Simulation summary

Formula  Symmetry  Case  Functional  Remark  Result
Mg4SSe2Te  C2  -  BLYP  doubtful: it includes the strain energy of another functional's geometry  E − E(P-4m2 ordering) -1.301 meV per atom
FePd3Cu  Cmcm  -  EAM (force field)  without LO-TO splitting  highest Γ-point phonon frequency 232 1/cm
Ga5Al3Se7S  P3m1  at p = 2 GPa  rev-vdW-DF2  doubtful  conduction-band effective mass 0.50 m0
CsGdO2  P6_3/mmc  -  SOGGA  -  net spin moment 1.75 Bohr magnetons per atom
TiCrP8  C2  -  HSE  doubtful: it includes the strain energy of another functional's geometry  ΔEf -0.35 eV/atom
wurtz-kesterite Ag2ZnSiS4  -  +1.5% [001] uniaxial strain  GGA-PBEsol  -  conduction-band effective mass 0.19 m0
LuInSn2  P4/nmm  -  r²SCAN  -  cell parameter a 4.405 angstrom; unit-cell parameter c 10.13 angstrom; volumetric mass density 8.905 g/cm³; mean nearest-neighbor separation 3.121 angstrom; d_min(Sn–first shell) 3.115 angstrom; distance from Sn to its farthest first-shell neighbor 3.487 angstrom
MgGa2Se2S2  C2  using the MgAl2Se2S2 cell parameters  MACE-MPA-0+D3(BJ) (machine-learned potential)  -  isotropic shear modulus μ (Hill approximation) 21.00 GPa; Young's modulus E in the Hill approximation 55.36 GPa; Poisson's ratio from the Hill-averaged bulk and shear moduli 0.318; longitudinal sound velocity vl (polycrystalline) 4.418 km s⁻¹; transverse sound velocity vt of the polycrystalline aggregate 2.283 km s⁻¹; elastic-constant Debye temperature TD 268.7 K